With r2SCAN, we obtain for Ba4 Cu3 O6 Se1 (space group Im-3m) a real relative permittivity (n² − k²) at 633 nm of 2.7 and an imaginary part of the dielectric function at 633 nm of 2.0. Calculations on MgPd5In2 (space group I4/mmm) with r2SCAN yield a Pd–In nearest-neighbor distance of 2.73 Å, a Mg–Pd nearest-neighbor distance of 2.77 Å and a Pd–Pd nearest-neighbor distance of 2.77 Å.